Computed values

## GaAs, $\mathrm{Au_{Ga}}$, charge +1, spin 3/2, about C3v symmetry, nucleus: As with 4 Ga at 2.45 to 2.46 Å, 6.21 Å from the atom with the most spin, mean of 3 alike
DD-PBE0 on HSE06 geometries results
remark: the ground state is unsure
integrated spin magnetization in the atom's Voronoi volume: 0.036 electrons

## Ta2N [P-31m], interstitial C, C takes a site of N and pushes that atom out, under 1 bar each of CH4 and H2, if no compound forms
DFT (r2SCAN) results
remark: not checked against measurements; the lowest interstitial has a host atom off its site, which may take a high barrier to reach; in the undisturbed crystal it would dissolve less, bind to vacancies more strongly and perhaps move faster; beyond the dilute limit, so only a formal value
log₁₀ solubility of C (C/host atomic ratio) at 400 °C: 0.6
log₁₀ solubility of C (C/host atomic ratio) at 800 °C: 2.6

## monoclinic HfO2 [P21/c], Sc on Hf's site next to Ta on Hf's site, charge +1, spin 1/2, about C1 symmetry, nucleus: O with 2 Hf at 2.14 to 2.24 Å and 1 Sc at 2.19 Å, with the most spin
PBEsol on HSE06 geometries results
¹⁷O A$_{iso}$: -17.8 MHz
anisotropic ¹⁷O hyperfine coupling constant b (A∥ = a + 2b): -71.6 MHz
C$_Q$(¹⁷O): -7.67 MHz
integrated spin magnetization in the atom's Voronoi volume: 0.492 electrons

## rhombohedral perovskite LaAlO$_3$, $\mathrm{Co_{Al}}$, charge 0, atom: Al with 6 O at 1.89 to 1.91 Å, 3.8 Å from the defect
PBEsol ΔSCF on r2SCAN geometries results
remark: such values missed their lab check, which had only other elements
Al 2p BE shift vs. pristine crystal: 0.03 eV

## (101) face of α-cristobalite (SiO$_2$) bearing 4.9 single silanols (≡Si–OH) per square nanometre, reaction O-SiI3* + H2O → O-SiI2(OH)* + HI (co-reactant's ligand exchange; following O-H* + SiI4 → O-SiI3* + HI; the grafted Si is bonded to one O of the surface), 1.63 nm² cell
transition-state theory on HSE06-D3(BJ)//r2SCAN+rVV10 with a ωB97M-V cluster correction results
remark: r2SCAN+rVV10 missed its lab check on barriers
lg(r/s⁻¹) per vacant site for reaction from the gas phase at 100 °C and 1 Torr: -1.8
lg(r/s⁻¹) per vacant site for reaction from the gas phase at 200 °C and 1 Torr: -1.3
lg(r/s⁻¹) per vacant site for reaction from the gas phase at 300 °C and 1 Torr: -1.0
lg(r/s⁻¹) per vacant site for reaction from the gas phase at 400 °C and 1 Torr: -0.7
log10 of the first-order rate constant in s⁻¹ for barrier crossing from the adsorbed state at 100 °C: 0.2
log10 of the first-order rate constant in s⁻¹ for barrier crossing from the adsorbed state at 200 °C: 2.5

## reaction Ni(EtCp)2* → Ni(cyclo[C(CHCH3)CHCHCHCH])(EtCp)* + H* on Ni/Si-terminated NiSi(111) precovered with 1.3 (EtCp) per nm², 1.54 nm² cell
optB88-vdW//rev-vdW-DF2 results
remark: the same calculation in rev-vdW-DF2 missed its lab check on clean surfaces' barriers
activation barrier relative to the adsorbed reactant: 0.86 eV
reverse E$_a$ relative to isolated adsorbed products: 1.95 eV

## ML SnTe (structure type: SnS), at -2% strain along the armchair axis with the other axis held, in a form that is relaxed from a start with the two planes slid opposite ways, and the metals close together between the chalcogens, on the polar form's lattice
DFT (r2SCAN) results
remark: not checked against measurements
E − E$_{polar}$: 162.38 meV per 4-atom cell

## product complex of the gas-phase ligand exchange Rh(C2H4)2(acac) + GeH4 → RhH(C2H4)2 + GeH3OC(CH3)(CHC(CH3)(O)), singlet; acac: acetylacetonate
ωB97M-V//ωB97X-D3(BJ) results
remark: not checked against measurements
H$_{rel}$ (298 K, separated reactants as zero): 70.4 kJ/mol

## non-crystalline In–Ga–Zn oxide with [In]:[Ga]:[Zn] = 10:1:1, O atom (bonded to 1 In, 1 Ga and 1 Zn; 2.76 Å from the defect) at interstitial H (charge +1; as a hydroxyl; nearest metals In at 2.7 Å, In at 2.7 Å, In at 2.7 Å, In at 3.2 Å and In at 3.2 Å)
DFT (r2SCAN) results
remark: not checked against measurements; a learned potential made the glass; the structure isn't a minimum in HSE06; without the cell's charged background, about 0.2 eV higher per unit of positive charge; with the core hole its sign may differ
initial-state contribution to the O 1s binding energy shift from the average over O atoms in the defect-free film: -0.54 eV
ΔE$_B$(O 1s, initial state) with respect to the same site in the defect-free cell: 0.12 eV

## adsorbate-free Ir(111), band of the rock of CH2 bonded to two Ir (mixed with the in-plane vibration of H bonded to three Ir; one mode per cell) at the reacting site after the step Me* → CH2* + H* (earlier: Me is adsorbed alone), 1.0 nm² cell
r2SCAN+rVV10 results
remark: not checked against measurements; other bonds also changed, which the equation doesn't show; the product may have lower forms
surface-normal component of the infrared intensity per cell: 0.0 km/mol

## bilayer of WSiGeN4 (N-Si-N-W-N-Ge-N from the bottom) in AbBcBbA BaAcAaB stacking, sites lettered from the bottom, anions in capitals
DFT-LDA results
remark: not checked against measurements
vertical distance between the nearest atomic planes of adjacent layers: 2.776 angstrom
change in electrostatic potential from the bottom vacuum to the top vacuum: -1078.4 mV
interlayer shear mode frequency in the rigid-layer approximation: 21.1 cm^-1
interlayer breathing mode frequency in the rigid-layer approximation: 26.3 cm^-1

## (001)-oriented polar orthorhombic ZrO$_2$ (space group Pca2_1) between short-circuited (0001)-oriented rhenium electrodes, 8 cation planes thick, hcp Re strained to fit the film, abrupt single-domain model, polarization counted from cubic fluorite
r2SCAN+rVV10 results
remark: the same calculation in HSE06 missed its lab check; the electrode is strained by up to 6.0%
electron Schottky barrier height with polarization pointing away from the interface: 1.40 eV
electron Schottky barrier height with polarization pointing toward the interface: 2.30 eV
hole injection barrier at the electrode from which the polarization points away: 3.04 eV
Φ$_p$ (P pointing toward the interface): 2.14 eV

## GaN, $\mathrm{O_{N}}$-$\mathrm{Mn_{Ga}}$ complex, charge 0, spin 5/2, about Cs symmetry, nucleus: Mn with 3 N at 2.05 Å and 1 O at 2.16 Å, part of the defect and with the most spin
DD-PBE0 on HSE06 geometries results
integrated spin magnetization in the atom's Voronoi volume: 4.549 electrons

## amorphous In-Ga mixed oxide with a molar In-to-Ga ratio of 1:5, O atom (bonded to 2 Ga at 1.81 to 1.83 Å) (the higher in coupling of 2 such), defect-free, quenched sample 6
HSE06 on r2SCAN geometries results
remark: such values missed their lab check; a learned potential made the glass
¹⁷O quadrupole coupling C_Q (eQV_zz/h): 5.77 MHz

## O_i point defect near the interface of a-Al$_2$O$_3$ on a-InGaZn$_4$O$_7$, 4.3 Å into the amorphous InGaZn4O7 from interface 1, bonded to 1 Ga + 1 In + 2 Zn at charge 0, bonded to 2 Al + 1 In + 1 Zn at charge -2
TASK results
remark: one site in one model; shallow levels aren't counted; includes a wider rearrangement of the stack; the defect moves or rebonds away from this site; its depth differs with its charge
stable defect charge at E$_F$ − E$_V$ = 0, with E$_V$ that of a-InGaZn$_4$O$_7$: 0.00 e
stable charge q with the Fermi energy at the amorphous InGaZn$_4$O$_7$ conduction-band edge: -2 e

## the aqueous cleavage of the W-O bond of WO2(OH)-OWO2OH (a cluster model of WO3) by H3PO4, no further explicit waters, etchant at 1 mol/L, a path on which the metal first binds the new group
ωB97M-V/C-PCM//B3LYP-D4 results
remark: this method missed its lab check; rough, as its top isn't a saddle; the metal has fewer neighbors than in many solids, so may react far more easily than its film; the metal may hold too few waters; ωB97M-V's barriers on metals are below measured ones; forms with a further bridge, which can be much lower, were left out
Gibbs free energy barrier at 25 °C (largest rise from the reactants or any preceding minimum): 63.0 kJ/mol
common logarithm of the transition-state theory (TST) rate per bond per second in 1 molar etchant at 25 °C: 1.8

## aqueous conversion of [VO(C6H5O2)2(H2O)2]⁺ (distorted octahedral, singlet, ligand bound by 2 phenolic O and 1 phenolic OH, protonated at coordinated phenolic O and phenolic O) to [VO(C6H5O2)(C6H6O2)(OH)(H2O)2]⁺ (octahedral, singlet, ligand bound by 1 phenolic O and 1 phenolic OH, protonated at coordinated phenolic O and phenolic O ×2), balanced by liquid water; ligand, in any protonation state: catecholate
ωB97M-V/SMD//B3LYP-D4 with no outer waters results
remark: not checked against measurements
ΔG°(25 °C): 25.1 kJ/mol

## amorphous HfO2 on amorphous In3GaZn2O8, O atom (bonded to 1 Zn at 1.98 Å and 2 Hf at 2.02 to 2.04 Å; 2.2 Å from the defect's centre; 1.5 Å into the amorphous HfO2 from the interface) at an O vacancy with added NH (charge +2; 0.4 Å into the amorphous In3GaZn2O8 from the interface) in a stack
hybrid DFT (HSE06) results
remark: one small model of the interface; includes a wider rearrangement of the stack; the passivant doesn't stay bonded at the defect; a lower structure may be missing
ground-state intrinsic atomic orbital charge q$_{IAO}$ of O: -0.93 e

## oxidative addition RhCl3(g) + CH4(g) → RhH(CH3)Cl3(g)
ωB97X-D3(BJ) results
remark: a species has a lower, rearranged form; a species is a high-lying triplet, not what would really form
C–H distance in the product (broken bond): 2.90 angstrom
C–H Mayer bond order in the product (broken bond): 0.00
length of the newly formed Rh–C bond in the product: 2.02 angstrom
Mayer bond order of the new Rh-C bond in the product: 0.98
length of the newly formed Rh–H bond in the product: 1.54 angstrom
Mayer bond order of the new Rh-H bond in the product: 0.84

## AlN(10-10), with one OH on each top Al and one H on each top N, C atom (in C8H25HfN4; bonded to 3 H and N; one of 8 alike) of reacted Hf(NMe2)4 (split into C6H18HfN3 (on O) and C2H7N (with H from the slab, with no bond to the surface)), coverage 1.08 per nm²
HSE06 ΔSCF on r2SCAN+rVV10 geometries results
remark: its lab check passed, but had no case like this; the surface is metastable, as it has a lower form; other products may be lower
E$_B$(C 1s) (adsorbate-free surface E$_{vac}$ = 0, calibrated to one experimental line): 289.91 eV

## interstitially incorporated Ti in amorphous HfO$_2$, mean over cells' lowest sites
r2SCAN+rVV10 on r2SCAN geometries results
remark: not checked against measurements; a learned potential made the glass
(+4/+3) thermodynamic transition level above the valence band edge: 2.77 eV

## B- and P-doped silica glass with B:P:Si = 3:2:14 (simulated as Si$_{28}$B$_6$P$_4$O$_{75}$), one triplet O2 molecule, at one cell's bottleneck, in a ring of 5 Si, 3 B, 2 P and 10 O atoms, centred 2.05 Å from the nearest atom of the undisturbed glass, closest contact O to B 2.48 Å
r2SCAN+rVV10 results
remark: the glass is a bond-switching model; the search can miss sites where the gas takes an electron or reacts
length of the diffusive jump over the energy barrier: 4.2 angstrom
largest net atomic displacement in the glass network on barrier crossing: 0.6 angstrom
ΔE‡ for that one hop from the shallower to the deeper site (coarser settings): 0.34 eV
single-hop migration barrier from the deeper site (coarser settings): 0.69 eV

## amorphous Ga-Zn oxide (Ga:Zn = 1:5), Zn atom (with a share of the trapped electrons; neighbours O at 1.87 Å; nearest metal Zn at 2.45 Å; 3.75 Å from the defect) at an O vacancy holding one H (charge -1; as H on metal; the missing O was bonded to 2 Ga and 1 Zn; nearest metals Ga at 1.6 Å, Zn at 2.0 Å, Ga at 2.9 Å, Zn at 3.0 Å and Zn at 3.3 Å)
DFT (r2SCAN) results
remark: a learned potential made the glass; metals trap two of the electrons, and in HSE06 such forms are almost never as stable as charge +1
gain ΔN$_s$ in sphere-integrated s-state occupation, referenced to the same atom in the defect-free system: 0.18

## N diffusion along the coincidence interface of Cu(111) with Ta-terminated WC-type TaN(0001), matched at 4:3 surface cells, rotated by 30°, TaN strained by -0.6% and -0.6%
DFT (r2SCAN) results
remark: this method missed its lab check; an idealized interface
interstitial N E$_m$ ∥ [$\bar{1}$01]: 0.80 eV
interstitial N E$_m$ ∥ [1$\bar{2}$1]: 0.80 eV

## HCHO* → HCO* + H* on Rh(111) with 2.5 Me-amd per nm², 1.57 nm² cell, Me-amd: N,N'-dimethylacetamidinate
rev-vdW-DF2 results
TS C···H distance (bond cleavage): 1.45 angstrom
magnitude of the TS imaginary frequency with the slab atoms held fixed: 555 cm^-1
q$_{Bader}$(ads) at the TS: -0.49 e
ZPE correction to E$_a$,fwd: -0.14 eV

## W substituting for Sc at the coincidence interface of Al3Sc(111) with two sheets of graphene, substituting on the most compressed Sc site, one solute atom per 0.87 nm², matched at 3:16 surface cells, rotated by 30°, graphene strained by 1.8% and 1.8%
r2SCAN+rVV10 results
remark: not checked against measurements; an idealized interface, with no sites tried inside the graphene
segregation energy E$_{seg}$ (zero: solute substituting in bulk Al$_3$Sc, negative: bound): -0.71 eV

## amorphous In-Zn oxide (In:Zn = 1:5), Zn atom (bonded to 4 O; 3.76 Å from the defect) at interstitial H (charge -1; as a hydroxyl; nearest metals Zn at 2.4 Å, Zn at 2.5 Å, Zn at 2.7 Å, Zn at 2.8 Å and Zn at 2.8 Å)
HSE06 on r2SCAN geometries results
remark: such values missed their lab check; a learned potential made the glass; it may ionize in a larger cell; metals trap two of the electrons, and in HSE06 such forms are almost never as stable as charge +1
C_Q(⁶⁷Zn): -29.3 MHz

## interstitial O near the interface of monoclinic HfO2(001) on amorphous SiO2, 0.3 Å into the monoclinic HfO2 from interface 2, bonded to 2 O at charge +2, bonded to 2 Hf + 1 Si at charge -2
hybrid DFT (HSE06) results
remark: one site in one model; the defect moves or rebonds away from this site; its depth differs with its charge; this method missed its lab check
effective correlation energy U for defect charge q = +1: 1.35 eV
effective correlation energy U for defect charge q = 0: 0.89 eV

## H$_2$O$_2$* → 2 OH* on CO-precovered Mo(110) (12.5 CO/nm²), 1.12 nm² cell
harmonic transition-state theory on RPBE//rev-vdW-DF2 results
remark: no saddle was found on the path; the reactant is unbound in this method, so this means little
log10 of the forward rate constant in s⁻¹ at 200 °C: 13.0
log10 of the forward rate constant in s⁻¹ at 300 °C: 13.1
log10 of the forward rate constant in s⁻¹ at 400 °C: 13.1

## gaseous WHF, name: fluorohydridotungsten
binary-encounter-Bethe (BEB) theory on G0W0 levels//ωB97X-D3(BJ) results
remark: not checked against measurements
Maxwellian electron-impact ionization rate coefficient at T$_e$ = 2 eV: 4.7e-16 m³/s
Maxwellian electron-impact ionization rate coefficient at T$_e$ = 3 eV: 3e-15 m³/s
Maxwellian electron-impact ionization rate coefficient at T$_e$ = 5 eV: 1.5e-14 m³/s
Maxwellian electron-impact ionization rate coefficient at T$_e$ = 10 eV: 6.5e-14 m³/s

## GaN (wurtzite), In content 8.33% of cation sites, (0001) film at -2% biaxial strain, one quasi-random Ga44In4N48 cell, lowest unconstrained path found for polarization reversal in 48 formula units
DFT (PBEsol) results
remark: not checked against measurements
energy barrier to polarisation reversal, ΔE$_b$: 121.6 meV per formula unit

## the reaction NiCp(NO)* → Ni(Cp)* + NO* on Si-terminated NiSi2(111) precovered with 7.8 H per nm², 1.15 nm² cell
RPBE//rev-vdW-DF2 results
remark: the layer rearranges into a higher form than its reference, and a lower one may exist
apparent activation energy relative to the gas-phase reactant: 1.57 eV